First-principles data

r²SCAN gives tetragonal SnGa<sub>3</sub>Ag<sub>4</sub>La<sub>2</sub> [P-4m2] a reflectance (450 nm) of 47 %, a reflectance (550 nm) of 55 %, a reflectance (633 nm) of 59 % and a reflectance (650 nm) of 60 %.
r²SCAN predicts that UPd2Al3 [P6/mmm] has a reflectance (450 nm) of 40 %, a reflectance (550 nm) of 53 %, a reflectance (633 nm) of 55 % and a reflectance (650 nm) of 56 %.
r²SCAN gives monoclinic Ga<sub>3</sub>CuZr<sub>2</sub> [Cm] a reflectance (450 nm) of 49 %, a reflectance (550 nm) of 47 %, a reflectance (633 nm) of 49 % and a reflectance (650 nm) of 49 %.
r²SCAN predicts that Ca4Pt3Ge [Pmm2] has a reflectance (450 nm) of 48 %, a reflectance (550 nm) of 45 %, a reflectance (633 nm) of 46 % and a reflectance (650 nm) of 44 %.
r²SCAN predicts that tetragonal ZnPdZr<sub>4</sub> [I422] has a reflectance (450 nm) of 52 %, a reflectance (550 nm) of 58 %, a reflectance (633 nm) of 62 % and a reflectance (650 nm) of 63 %.
r²SCAN gives Y4As3P [Cmmm] a reflectance (450 nm) of 35 %, a reflectance (550 nm) of 35 %, a reflectance (633 nm) of 37 % and a reflectance (650 nm) of 37 %.
r²SCAN gives rhombohedral Al<sub>3</sub>Mo<sub>2</sub>V<sub>2</sub> [R-3m] a reflectance (450 nm) of 53 %, a reflectance (550 nm) of 60 %, a reflectance (633 nm) of 56 % and a reflectance (650 nm) of 56 %.
r2SCAN+rVV10 predicts that Sn6As2TeS3 [C2/m] has a reflectance (450 nm) of 57 %, a reflectance (550 nm) of 57 %, a reflectance (633 nm) of 59 % and a reflectance (650 nm) of 59 %.
r²SCAN gives orthorhombic Au<sub>3</sub>Ba<sub>2</sub>P [Pmm2] a reflectance (450 nm) of 42 %, a reflectance (550 nm) of 36 %, a reflectance (633 nm) of 34 % and a reflectance (650 nm) of 34 %.
r²SCAN gives tetragonal Ga<sub>2</sub>Pd<sub>2</sub>Sm [I4/mmm] a reflectance (450 nm) of 33 %, a reflectance (550 nm) of 58 %, a reflectance (633 nm) of 67 % and a reflectance (650 nm) of 69 %.
r²SCAN gives cubic Tl<sub>3</sub>Sm [Pm-3m] a reflectance (450 nm) of 61 %, a reflectance (550 nm) of 71 %, a reflectance (633 nm) of 73 % and a reflectance (650 nm) of 72 %.
r2SCAN+rVV10 predicts that hexagonal La<sub>3</sub>Te<sub>5</sub> [P6<sub>3</sub>/mcm] has a reflectance (450 nm) of 41 %, a reflectance (550 nm) of 37 %, a reflectance (633 nm) of 34 % and a reflectance (650 nm) of 33 %.